Calculated properties

Calculations on the reaction cyclo[C(C(CH2)2)CH(O)CHC(C)CHCH]* + O* → cyclo[C(C(CH)(CH2))CH(O)CHC(C)CHCH]* + OH* on Ru(0001) with harmonic transition-state theory on r2SCAN+rVV10//rev-vdW-DF2 (remark: the same calculation in rev-vdW-DF2 missed its lab check on barriers) yield a log10 of the forward reaction rate per site in s⁻¹ at unit coverages and 200 °C of -7.2, a log10 of the forward reaction rate per site in s⁻¹ at unit coverages and 300 °C of -3.6, a log10 of the forward reaction rate per site in s⁻¹ at unit coverages and 400 °C of -1.1 and a log10 of the reverse rate constant in s⁻¹ at 300 °C, per site at unit coverages of 4.2.